Simulation summary

[hybrid DFT (HSE06)] Si, interstitial arsenic atom (As(i)), ground-state structure at each charge state q (remark: it may have changed its form): Ev-referenced +1/0 charge-state transition energy at -2% biaxial strain in the (001) plane, most favourable orientation = 0.260 eV
[hybrid DFT (HSE06)] c-BN, complex formed by the boron vacancy and an oxygen dopant on a nitrogen site (V(B)–O(N)), ground-state structure at each charge state q (remark: it may have changed its form; not checked against measurements): Ev-referenced 0/-1 charge-state transition energy at -2% biaxial strain in the (001) plane, most favourable orientation = 2.109 eV